DFT results

PBEsol run on ordered CdS0.5Se0.5 (space group No. 187), +2.4% biaxial strain in the (0001) plane finished: lowest zone-center optical phonon frequency (negative if imaginary) = 51.40 cm-1
PBE run on ordered Cd0.25Zn0.75O (space group No. 8) finished: lowest zone-center optical phonon frequency (negative if imaginary) = 63.77 cm-1